Computed values

With DFT (PBEsol), we obtain for the rhodium niobium oxide RhNbO4 [P2/c, #13] a m_e* of 0.72 m0.
Calculations on Sc3InGa4O12 [C2/m] with DFT (r2SCAN) yield a m_e* of 0.35 m0.
With SOGGA, we obtain for MgAc2O4 [I4/mmm] a m_e* of 0.48 m0.
With DFT (r2SCAN), we obtain for TlAsP2Se6 [P21] a m_e* of 0.52 m0.
Calculations on Ge3As2P [C2/m, #12] with HSE12s yield a m_e* of 0.37 m0.
Calculations on AgNCO [P21/m] with HSE12 yield a m_e* of 1.53 m0.
With HSEsol, we obtain for the gallium titanium oxide Ga2Ti2O7 [P21/c, #14] (remark: doubtful) a m_e* of 2.88 m0.
Calculations on a sheet of Mo2STe3 [Pmn21] (1 layer) with mTASK yield a m_e* of 0.54 m0.
With DFT (PBEsol), we obtain for the indium gallium scandium phosphide In3GaSc2P6 [C222, #21] a m_e* of 0.37 m0.
Calculations on the barium copper silver oxide Ba2Cu3AgO4 [C2/m, #12] with DFT (r2SCAN) yield a m_e* of 0.40 m0.
With DFT (r2SCAN), we obtain for InGa4P2As3 [I-4m2, #119] a m_e* of 0.07 m0.
With MS2, we obtain for InSO3H [P-1, #2] a m_e* of 0.78 m0.
Calculations on a sheet of MgTeMoO6 [P21212] (1 layer) with optB88-vdW yield a m_e* of 1.11 m0.
Calculations on a 2D slab of CaMgP2Se6 [R3, #146] (4 layers) with vdW-DF-cx yield a m_e* of 0.49 m0.
With DFT (PBEsol), we obtain for the rubidium copper hydride RbCuH2 [Fd-3m, #227] a m_e* of 0.23 m0.
Calculations on RuOs2P12 [P-1] with DFT (PBEsol) yield a m_e* of 0.50 m0.
Calculations on a sheet of Ge2PtSe2Te2 [C2/m] (1 layer) with rVV10 yield a m_e* of 0.25 m0.
With DFT (r2SCAN), we obtain for the barium molybdenum tungsten oxide Ba6Mo3WO18 [R3, #146] a m_e* of 3.72 m0.
With hybrid DFT (HSE06), we obtain for Ra2PbTeO6 [Fm-3m] a m_e* of 0.36 m0.
Calculations on PdPtSe2O6 [P-1, #2] with mBJ yield a m_e* of 1.93 m0.
Calculations on Al4Si4Te3Se [Pm, #6] with r²SCAN+rVV10 (remark: doubtful) yield a m_e* of 0.70 m0.
Calculations on Ag2InSbSe4 [Aem2, #39] with DFT (r2SCAN) yield a m_e* of 0.44 m0.
With vdW-DF2, we obtain for Mg3La3Cu3As5P [P31m, #157] a m_e* of 0.53 m0.
With r²SCAN+SOC, we obtain for the magnesium tantalum nitride Mg2TaN3 [C2/c, #15] a m_e* of 0.61 m0.